Simulation summary

Ta2NbO8 (space group No. 2) | r2SCAN meta-GGA | V/N 13.3 Å3/atom